Computed values

crystal  space group  system  theory  remark  result
FeIr₃  Pm3̄m, no. 221  -  PBEsol+DMFT  -  largest local d moment surviving at long times in the paramagnet 0.763 Bohr magnetons; maximum instantaneous local moment of a d shell 2.017 Bohr magnetons
Zr₄CoPd  P4/mcc, no. 124  neutral Pd-site vacancy, 24 atoms per supercell  PBEsol+DMFT  -  largest local d moment surviving at long times in the paramagnet 0.137 Bohr magnetons; maximum instantaneous local moment of a d shell 1.448 Bohr magnetons
Hf2Ta3Mo3C8  P1  neutral Mo vacancy (site 1 of 3), 32-atom cell  PBEsol+DMFT  -  largest local d moment surviving at long times in the paramagnet 0.108 Bohr magnetons; maximum instantaneous local moment of a d shell 1.730 Bohr magnetons
Nb₃Fe₇CoAl  P3m1, no. 156  -  PBEsol+DMFT  not the ground state  largest local d moment surviving at long times in the paramagnet 0.976 Bohr magnetons; maximum instantaneous local moment of a d shell 2.039 Bohr magnetons
Cr₂MoCo₅  Cmmm, no. 65  -  PBEsol+DMFT  -  largest local d moment surviving at long times in the paramagnet 0.436 Bohr magnetons; maximum instantaneous local moment of a d shell 2.086 Bohr magnetons; quasiparticle mass enhancement 1/Z 1.522
ZrIrCo₄  F4̄3m, no. 216  Ni substitutional on Co, on 1 of 16 sublattice sites  PBEsol+DMFT  -  largest local d moment surviving at long times in the paramagnet 0.682 Bohr magnetons; maximum instantaneous local moment of a d shell 1.563 Bohr magnetons
Rb₂NaRuF₆  Fm3̄m, no. 225  -  PBEsol+DMFT  -  largest local d moment surviving at long times in the paramagnet 0.957 Bohr magnetons; maximum instantaneous local moment of a d shell 1.225 Bohr magnetons
Ba₂RuZnN  P4/mmm, no. 123  O substitutional on N, on 1 of 6 sublattice sites  PBEsol+DMFT  -  largest local d moment surviving at long times in the paramagnet 0.114 Bohr magnetons; maximum instantaneous local moment of a d shell 1.459 Bohr magnetons
C54-TiSi₂  -  Pb substitutional on Si, on 1 of 24 sublattice sites  PBEsol+DMFT  -  largest local d moment surviving at long times in the paramagnet 0.105 Bohr magnetons; maximum instantaneous local moment of a d shell 1.645 Bohr magnetons
V₃SbRh₁₂  Im3̄m, no. 229  -  PBEsol+DMFT  -  largest local d moment surviving at long times in the paramagnet 0.177 Bohr magnetons; maximum instantaneous local moment of a d shell 1.857 Bohr magnetons; quasiparticle mass enhancement 1/Z 1.189
MgFeAlO₄  Imma, no. 74  neutral Mg-site vacancy, 28 atoms per supercell  PBEsol+DMFT  -  largest local d moment surviving at long times in the paramagnet 4.693 Bohr magnetons; maximum instantaneous local moment of a d shell 4.722 Bohr magnetons
VTlF2  -  (11-20) film, about 10 Å thick (on the ordered crystal's own axes), with Ga for the outermost Tl  PBEsol+DMFT  -  largest local d moment surviving at long times in the paramagnet 2.986 Bohr magnetons; maximum instantaneous local moment of a d shell 3.016 Bohr magnetons
Ba₃Hf₂MnO₉  P3̄m1, no. 164  neutral Hf-site vacancy, 30 atoms per supercell  PBEsol+DMFT  -  largest local d moment surviving at long times in the paramagnet 2.915 Bohr magnetons; maximum instantaneous local moment of a d shell 3.153 Bohr magnetons
Ti₂CSb  R3̄m, no. 166  -  PBEsol+DMFT  -  largest local d moment surviving at long times in the paramagnet 0.150 Bohr magnetons; maximum instantaneous local moment of a d shell 1.588 Bohr magnetons; quasiparticle mass enhancement 1/Z 1.144
FeAlGe  I4mm, no. 107  neutral Al antisite on the Ge site, 27 atoms per supercell  PBEsol+DMFT  -  largest local d moment surviving at long times in the paramagnet 0.765 Bohr magnetons; maximum instantaneous local moment of a d shell 1.768 Bohr magnetons
Hf3Mn2Ir  P4/mmm  Ni substituting for Mn, 1 in 8  PBEsol+DMFT  -  largest local d moment surviving at long times in the paramagnet 0.359 Bohr magnetons; maximum instantaneous local moment of a d shell 1.833 Bohr magnetons